antipolar o-ZrO2 (Pbca) with 3.12% of cation sites occupied by Mg and 3.12% by W, stress-free, Zr30MgWO64 SQS supercell, one configuration; r2SCAN+rVV10; average Bader charge of Mg 1.78 e; average Bader charge of Zr 2.69 e; average Bader charge of W 3.14 e; average Bader charge of O -1.34 e
Mg-doped monoclinic Hf0.25Zr0.75O2 (P21/c) with Mg on 3.12% of cation sites and charge-compensating vacancies on 1.56% of O sites, stress-free, Zr24Hf7MgO63 SQS supercell, one configuration; r2SCAN+rVV10; average Bader charge of Mg 1.77 e; average Bader charge of Zr 2.68 e; average Bader charge of Hf 2.72 e; average Bader charge of O -1.35 e